CuF6FeLi (space group P2, No. 3), transition: Curie / PBE+U linear response, mean field / mean-field Curie temperature by linear response: 154 K